Simulation summary

Within TASK, V_O near the interface of orthorhombic HfO<sub>2</sub> with its (100) face on amorphous SiO<sub>2</sub> (0.7 Å from interface 1, on the orthorhombic HfO<sub>2</sub> side) (remark: one site in one model; a metastable level in HSE06; the defect moves or rebonds away from this site; the same calculation in HSE06 missed its lab check) is found to have a trap level E<sub>t</sub>(+2/+1) referenced to E<sub>V</sub> of orthorhombic HfO<sub>2</sub> of 5.62 eV.